Simulation summary

With MACE-MPA-0 (machine-learned potential), we obtain for V3N in P6_322, #182 an average volume per atom of 11.7 Å^3/atom. Calculations on Pt2Te in P63/mmc with hybrid DFT (HSE06) yield an average volume per atom of 19.3 Å^3/atom. With DFT-LDA, we obtain for Ga7As3Sb4 in R3m an average volume per atom of 25.7 Å^3/atom. With r²SCAN+SOC, we obtain for Cs3AuBr2 in Immm, #71 an average volume per atom of 48.6 Å^3/atom.